{"compound": "BaMgAsBr", "space_group": "P4/nmm", "system": "-1% biaxial strain in the (110) plane", "method": "PBEsol", "E_strained − E_unstrained [meV atom⁻¹]": 1.312, "average in-plane stress (tensile positive) [GPa]": -0.756}
{"compound": "rhombohedral perovskite BiAlO3", "method": "r2SCAN", "length of lattice vector a [angstrom]": 5.372, "c lattice constant [angstrom]": 13.35, "density [g/cc]": 8.476, "average nearest-neighbor distance [angstrom]": 1.956, "observed": "a = 5.375, c = 13.393 Å (trigonal), density 8.201 g/cm³ (perovskite, from unit-cell volume)"}
{"compound": "CuAuAg4", "space_group": "C2/m", "method": "LDA (VWN)", "D(E) averaged from about 0.4 eV below to about 0.4 eV above EF [states/eV per atom]": 0.266}
{"compound": "TeO2", "space_group": "C2", "method": "r2SCAN", "remark": "doubtful: it relaxed to a cell whose proportions differ from the given one's by over 8%", "calculated Eg [eV]": 3.60, "observed": "TeO2 (amorphous): optical gap 3.79 eV (bulk glass)"}